{"formula": "Hf(OtBu)4 adsorbed on Si0.5Ge0.5(100)-(2×1), with one H on each dimer atom", "case": "coverage 0.41 per nm², intact", "xc": "r²SCAN+rVV10", "remark": "one random arrangement of the alloy", "d_min(Hf_ads···H_surf), nonbonded [angstrom]": 3.57, "largest Δr(Hf–O) upon adsorption [angstrom]": 0.038, "largest Δr(C–O) upon adsorption [angstrom]": 0.018}
{"formula": "elemental silicon", "case": "Au_Si–Te_Si, in its lowest form at each charge", "xc": "HSE06", "ΔE_f (q = 0) at a hydrostatic volume change ΔV/V_0 = -1.5% [meV]": 150, "ΔE_f (q = 0) at a hydrostatic volume change ΔV/V_0 = +1.5% [meV]": -147, "change in defect formation energy at -2% biaxial strain in the (001) plane, most favorable orientation, charge state 0 [meV]": 154, "change in defect formation energy at +2% biaxial strain in the (001) plane, most favorable orientation, charge state 0 [meV]": -348, "formation energy at -1% strain under [110] uniaxial stress relative to the unstrained crystal, charge state 0, energetically most favourable orientation [meV]": 3, "formation energy at +1% strain under [110] uniaxial stress relative to the unstrained crystal, charge state 0, energetically most favourable orientation [meV]": -104}
{"formula": "the reaction Ni(CO)4* → Ni(CO)3* + CO* on Si-terminated NiSi2(111) precovered with 2.6 N(CH3)2 per nm²", "case": "1.15 nm² cell", "xc": "harmonic transition-state theory on r²SCAN+rVV10//rev-vdW-DF2", "remark": "the same calculation in rev-vdW-DF2 missed its lab check on clean surfaces' barriers; an adsorbed state may be short-lived; may be too fast, as any rise to the separated fragments isn't counted", "200 °C forward rate constant, log10(k/s⁻¹)": 2.1, "300 °C forward rate constant, log10(k/s⁻¹)": 3.6, "400 °C forward rate constant, log10(k/s⁻¹)": 4.7}
{"formula": "amorphous In-Ga oxide (In:Ga = 1:1)", "case": "O atom (bonded to 3 In and 1 Ga; to 2 In and 1 Ga without the defect; 3.79 Å from the defect) at an O vacancy (charge 0; the missing O was bonded to 3 In and 1 Ga; nearest metals In at 1.6 Å, In at 2.0 Å, Ga at 2.4 Å, In at 2.4 Å and In at 3.7 Å)", "xc": "LAK on r²SCAN geometries", "remark": "such values missed their lab check; a learned potential made the glass", "nuclear quadrupole coupling constant C_Q of ¹⁷O [MHz]": -2.56}
{"formula": "bare Ni(100)", "case": "etch step Cl2(g) → 2 Cl (each on 4 Ni) (Cl2 breaking its Cl-Cl bond), 0.96 nm² cell", "xc": "r²SCAN+rVV10", "ΔZPE of reaction (separated reactants → product) [eV]": 0.02}
{"formula": "C-type scandium(III) oxide", "case": "F_O–F_O, in its lowest form at each charge", "xc": "HSE06", "remark": "the pair may not be bound; not checked against measurements", "formation energy change ΔE_form at the VBM for defect charge +2 and a -1.5% hydrostatic change in cell volume [meV]": 54, "formation energy change ΔE_form at the VBM for defect charge +2 and a +1.5% hydrostatic change in cell volume [meV]": -56, "formation energy relative to the unstrained crystal at -2% biaxial strain in the (001) plane, most stable orientation, defect charge +2, Fermi energy at the valence band edge [meV]": 185, "formation energy relative to the unstrained crystal at +2% biaxial strain in the (001) plane, most stable orientation, defect charge +2, Fermi energy at the valence band edge [meV]": 65, "strain-induced shift in formation energy for the lowest-energy defect orientation, uniaxial stress along [110], -1% strain, q = +2, E_F = E_VBM [meV]": 32, "strain-induced shift in formation energy for the lowest-energy defect orientation, uniaxial stress along [110], +1% strain, q = +2, E_F = E_VBM [meV]": 5}
{"formula": "bare rutile TiO2(110)", "case": "ordered monolayer of the carboxylic acid C12H24O2 (R-COOH → RCOO* + H*, R = undecyl, H* on a surface anion)", "xc": "BEEF-vdW on rev-vdW-DF2 geometries", "remark": "not checked against measurements; sensitive to the slab's thickness; a small difference, which magnifies errors", "ΔE_rxn per additional molecule for a coverage change from 2.61 to 3.49 nm⁻² (exothermic if negative) [eV]": -2.0}
{"formula": "hydroxylated α-Al2O3 (0001) facet with bridge-bonded OH at a surface concentration of 15.3/nm²", "case": "C atom (in a molecule with no bond to the surface; bonded to H, O and C) of intact adsorbed benzaldehyde, coverage 0.73 per nm²", "xc": "PBEsol ΔSCF on r²SCAN+rVV10 geometries", "remark": "not checked against measurements; less sure, as electrons probably drifted into a level that the hole pulls down", "core-level C 1s binding-energy shift (relative to C bonded to H, O and C in gaseous benzaldehyde) [eV]": -1.40}